Computed values

SiH3SiH2 adsorbed on Si-terminated Mo3Si(110) precovered with 3.7 PF3 per nm² (1.35 nm² cell) was studied in rev-vdW-DF2 (remark: the layer rearranges into a higher form than its reference, and a lower one may exist), where its shortest bond from adsorbate Si to surface Si equals 2.33 Å, its minimum bond length from adsorbed-species silicon to surface molybdenum equals 2.50 Å, its minimum bond length from adsorbed-species hydrogen to surface molybdenum equals 1.83 Å, its r_max(Si–H), adsorbate-internal bonds equals 1.69 Å and its length of the Si–Si bond in the adsorbed state equals 2.61 Å. Within rev-vdW-DF2, SiH2CH3(ads) on (Ni,Si)-terminated NiSi(111) with CH3(ads) already present at 5.2 nm⁻² (simulation cell of 1.16 nm² in the surface plane) is found to have a shortest bond from adsorbate Si to surface Si of 2.33 Å, a minimum bond length from adsorbed-species silicon to surface nickel of 2.35 Å, a minimum bond length from adsorbed-species hydrogen to surface nickel of 1.61 Å, a r(C–H) within the adsorbate of 1.10 Å, a r(C–Si) within the adsorbate of 1.89 Å and a r_max(Si–H), adsorbate-internal bonds of 1.62 Å. SiHCl2 adsorbed on Si-terminated CoSi2(111) precovered with 2.7 Me-amd per nm² (1.49 nm² cell, Me-amd: N,N'-dimethylacetamidinate) was studied in rev-vdW-DF2 (remark: the layer has a lower arrangement that the search missed), where its shortest bond from adsorbate Si to surface Si equals 2.34 Å, its r_max(Cl–Si), adsorbate-internal bonds equals 2.16 Å and its r(Si–H) within the adsorbate equals 1.49 Å. SiH3 bound to the Si-terminated (210) face of HfSi (unit cell with b < c < a) was studied in rev-vdW-DF2, where its shortest bond from adsorbate Si to surface Si equals 2.35 Å, its minimum bond length from adsorbed-species silicon to surface hafnium equals 2.75 Å, its minimum bond length from adsorbed-species hydrogen to surface hafnium equals 2.08 Å and its r_max(Si–H), adsorbate-internal bonds equals 1.59 Å.